{"compound": "SnO2 in the amorphous state", "system": "reaction Sn-O + H2O → Sn-OH + H-O of one molecule with one Sn-O bond, attack on Sn bonded to 5 O, cleaving one 1.97 Å bond to O that bridges 2 Sn at 142°, site chosen for low product energy", "method": "r²SCAN+rVV10", "remark": "not checked against measurements; a learned potential made the glass; other bonds change too; the search is unsure in glasses with a metal", "energy of the molecule beside the bond before it reacts (relative to the free gas and the empty glass) [eV]": -0.81}
{"compound": "amorphous La2Si2O7", "system": "reaction La-O + NH3 → La-NH2 + H-O of one molecule with one La-O bond, at one 2.16 Å bond picked for a low transition state and for a low product, with the attacked La bonded to 6 O, and the leaving O to 3 La at angles of 127° and 138° to the bond", "method": "r²SCAN+rVV10", "remark": "not checked against measurements; a learned potential made the glass; the search is unsure in glasses with a metal", "energy of the molecule beside the bond before it reacts (relative to the free gas and the empty glass) [eV]": -1.15}
{"compound": "amorphous GeSe2", "system": "reaction Ge-Se + H2S → Ge-SH + H-Se of one molecule with one Ge-Se bond, at one 2.39 Å bond picked as typical, with the attacked Ge bonded to 4 Se, and the leaving Se to 1 Se and 1 Ge at an angle of 102° to the bond", "method": "r²SCAN on r²SCAN+rVV10 geometries", "remark": "not checked against measurements; a learned potential made the glass; includes a lasting rearrangement of the glass", "energy of the molecule beside the bond before it reacts (relative to the free gas and the empty glass) [eV]": 1.07}
{"compound": "HfAl2O5 in the amorphous state", "system": "reaction Hf-O + NH3 → Hf-NH2 + H-O of one molecule with one Hf-O bond, for a single typical 2 Å bond, target Hf 7-fold coordinated by O, leaving O attached to 1 Al and 2 Hf at 103° and 121° to the bond", "method": "r²SCAN on r²SCAN+rVV10 geometries", "remark": "not checked against measurements; a learned potential made the glass; the search is unsure in glasses with a metal", "energy of the molecule beside the bond before it reacts (relative to the free gas and the empty glass) [eV]": 1.00}
{"compound": "Si28B24N54C8H10 model of amorphous SiBCN with 8 at.% hydrogen", "system": "reaction B-C + CH3OH → B-OCH3 + H-C of one molecule with one B-C bond, one typical bond, r(B–C) = 1.6 Å, CN(attacked B) = 2 N + 1 C, CN(leaving C) = 4 B, θ at C = 108°, 118°, 119° relative to the bond", "method": "rev-vdW-DF2 on r²SCAN+rVV10 geometries", "remark": "not checked against measurements; the glass is a bond-switching model; this glass's gap and easiest reactions may be those of defects", "energy of the molecule beside the bond before it reacts (relative to the free gas and the empty glass) [eV]": -0.86}
{"compound": "amorphous GeO2", "system": "reaction Ge-O + HCl → Ge-Cl + H-O of one molecule with one Ge-O bond, at one 1.75 Å bond picked for a low transition state, with the attacked Ge bonded to 4 O, and the leaving O to 2 Ge at an angle of 128° to the bond", "method": "r²SCAN+rVV10", "remark": "not checked against measurements; a learned potential made the glass", "energy of the molecule beside the bond before it reacts (relative to the free gas and the empty glass) [eV]": -0.48}
{"compound": "amorphous hydrogenated silicon with 10 at.% hydrogen content (simulated as H12Si108)", "system": "reaction Si-Si + HCl → Si-Cl + H-Si of one molecule with one Si-Si bond, at one reaction site screened for a low transition-state energy, with a 2.29 Å bond, first shell of attacked Si: 4 Si, of leaving Si: 4 Si at 62°, 111° and 138° from that bond", "method": "rev-vdW-DF2 on r²SCAN+rVV10 geometries", "remark": "not checked against measurements; a learned potential made the glass; some cells of the glass have a lower form", "energy of the molecule beside the bond before it reacts (relative to the free gas and the empty glass) [eV]": -0.17}
{"compound": "amorphous Si46N32C26H28 (SiCN:H, [H] = 21 at.%)", "system": "reaction Si-H + HBr → Si-Br + H2 of one molecule with one Si-H bond, at one 1.49 Å bond picked for a low transition state, with the attacked Si bonded to H at 1.49, N at 1.81, C at 1.94 and C at 2.13 Å, and the leaving H to 1 Si", "method": "PBE0-D3(BJ) on r²SCAN+rVV10 geometries", "remark": "not checked against measurements; the glass is a bond-switching model; this glass's gap and easiest reactions may be those of defects", "energy of the molecule beside the bond before it reacts (relative to the free gas and the empty glass) [eV]": -0.63}
{"compound": "P-doped silica glass (PSG, atomic P/Si = 1/8, Si32P4O74 supercell)", "system": "reaction P=O + HCl → P(Cl)-OH of one molecule with one P=O bond, at a representative 1.45 Å P=O bond, attack at the P of the PO₄ unit with bonds of 1.45, 1.55, 1.55 and 1.59 Å, double-bond O linked to 1 P", "method": "r²SCAN on r²SCAN+rVV10 geometries", "remark": "not checked against measurements; the glass is a bond-switching model", "energy of the molecule beside the bond before it reacts (relative to the free gas and the empty glass) [eV]": -0.04}
{"compound": "amorphous Si28B6P4O75 (BPSG, 3 B : 2 P : 14 Si)", "system": "reaction B-O + CH3OH → B-OCH3 + H-O of one molecule with one B-O bond, at one 1.37 Å bond between the attacked B (bonded to 3 O) and the leaving O (bonded to 1 B and 1 Si, bond angle 125°), selected for its low transition state", "method": "PBE0-D3(BJ) on r²SCAN+rVV10 geometries", "remark": "not checked against measurements; the glass is a bond-switching model", "energy of the molecule beside the bond before it reacts (relative to the free gas and the empty glass) [eV]": -0.59}
{"compound": "porous methylated silica glass (SiCOH) containing two CH3 groups per three Si (modeled by Si27C18O45H54)", "system": "reaction Si-CH3 + H2S → Si-SH + CH4 of one molecule with one Si-CH3 bond, scission of one 1.84 Å bond chosen for its low-lying transition state, with 3 O and 1 C around the attacked silicon and 3 H and 1 Si around the leaving carbon, whose other bonds lie 111°, 111° and 111° from it", "method": "rev-vdW-DF2 on r²SCAN+rVV10 geometries", "remark": "not checked against measurements; the glass is a bond-switching model", "energy of the molecule beside the bond before it reacts (relative to the free gas and the empty glass) [eV]": -0.39}
{"compound": "silicon-rich hydrogenated amorphous silicon nitride (SiN:H) with 13% H (modelled as Si52N56H16)", "system": "reaction Si-H + NH3 → Si-NH2 + H2 of one molecule with one Si-H bond, at one 1.48 Å bond picked for a low transition state, with the attacked Si bonded to 1 H and 3 N, and the leaving H to 1 Si", "method": "r²SCAN+rVV10", "remark": "not checked against measurements; the glass is a bond-switching model; other bonds change too", "energy of the molecule beside the bond before it reacts (relative to the free gas and the empty glass) [eV]": -0.59}
{"compound": "organosilicate glass (SiCOH) with one methyl group to each Si (modelled as Si22C22O33H66)", "system": "reaction Si-CH3 + HBr → Si-Br + CH4 of one molecule with one Si-CH3 bond, at one 1.84 Å bond picked for a low transition state, with the attacked Si bonded to 3 O and 1 C, and the leaving C to 3 H and 1 Si at angles of 111°, 111° and 112° to the bond", "method": "r²SCAN on r²SCAN+rVV10 geometries", "remark": "not checked against measurements; the glass is a bond-switching model", "energy of the molecule beside the bond before it reacts (relative to the free gas and the empty glass) [eV]": -0.23}
{"compound": "a-SiOC (9 at.% C, H-free, Si42C10O64 supercell)", "system": "reaction Si-O + CH3OH → Si-OCH3 + H-O of one molecule with one Si-O bond, attack on the Si of an SiO4 unit at one 1.67 Å bond chosen for a low saddle point, leaving O shared by 2 Si with a bridging angle of 133°", "method": "r²SCAN on r²SCAN+rVV10 geometries", "remark": "not checked against measurements; the glass is a bond-switching model; other bonds change too", "energy of the molecule beside the bond before it reacts (relative to the free gas and the empty glass) [eV]": -0.66}
{"compound": "organosilicate glass (SiCOH) with CH3/Si = 1/3 (Si30C10O55H30 model)", "system": "reaction Si-O + CH3OH → Si-OCH3 + H-O of one molecule with one Si-O bond, attack on the Si of an SiO4 unit at one 1.63 Å bond chosen for a low saddle point, leaving O shared by 2 Si with a bridging angle of 126°", "method": "r²SCAN on r²SCAN+rVV10 geometries", "remark": "not checked against measurements; the glass is a bond-switching model", "energy of the molecule beside the bond before it reacts (relative to the free gas and the empty glass) [eV]": -0.33}
{"compound": "borosilicate glass with an atomic ratio B:Si = 4:15 (modeled as Si30B8O72)", "system": "reaction B-O + H2 → B-H + H-O of one molecule with one B-O bond, one typical site, d(B–O) = 1.36 Å, ∠B–O–Si = 149°, attacked B coordination 3 O, leaving O coordination 1 B + 1 Si", "method": "r²SCAN on r²SCAN+rVV10 geometries", "remark": "not checked against measurements; the glass is a bond-switching model", "energy of the molecule beside the bond before it reacts (relative to the free gas and the empty glass) [eV]": 0.00}